Simulation summary

Compound  Symmetry  Theory  Density of electronic states g(E) within roughly 0.2 eV on either side of the Fermi level [states/eV per atom]
tetragonal MgScAl6  #123  LAK  0.343